Computed values

r2SCAN meta-GGA predicts that substitutional Hf on the Al site (Hf_Al) in NiAl intermetallic [Pm-3m, cubic] (remark: not checked against measurements) has a relative formation energy of Hf (most stable site = 0) under extreme Ni-rich conditions, at which a native defect forms at no energy cost of 0.00 eV, a relative formation energy of Hf (most stable site = 0) under extreme Al-rich conditions, at which a native defect forms at no energy cost of 0.00 eV and a ΔE_f relative to the most stable Hf site (midpoint chemical potentials) of 0.00 eV. r2SCAN meta-GGA gives substitutional Hf on the Si site (Hf_Si) in titanium silicide TiSi2 [Fddd, orthorhombic] (a shortest, b intermediate, c longest) (remark: not checked against measurements) a relative formation energy of Hf (most stable site = 0) under extreme Ti-rich conditions, at which a native defect forms at no energy cost of 0.14 eV, a relative formation energy of Hf (most stable site = 0) under extreme Si-rich conditions, at which a native defect forms at no energy cost of 5.63 eV and a ΔE_f relative to the most stable Hf site (midpoint chemical potentials) of 2.89 eV. RPBE gives Hf on Co's site in CoSi [P213] (remark: not checked against measurements; may not be converged with the cell's size) a relative formation energy of Hf (most stable site = 0) under extreme Co-rich conditions, at which a native defect forms at no energy cost of 3.47 eV, a relative formation energy of Hf (most stable site = 0) under extreme Si-rich conditions, at which a native defect forms at no energy cost of 0.02 eV and a ΔE_f relative to the most stable Hf site (midpoint chemical potentials) of 1.74 eV. DFT (PBEsol) gives substitutional Hf on the Ru site (Hf_Ru) in RuAl intermetallic [Pm-3m, cubic] (remark: not checked against measurements; may not be converged with the cell's size) a relative formation energy of Hf (most stable site = 0) under extreme Ru-rich conditions, at which a native defect forms at no energy cost of 2.76 eV, a relative formation energy of Hf (most stable site = 0) under extreme Al-rich conditions, at which a native defect forms at no energy cost of 0.48 eV and a ΔE_f relative to the most stable Hf site (midpoint chemical potentials) of 1.62 eV.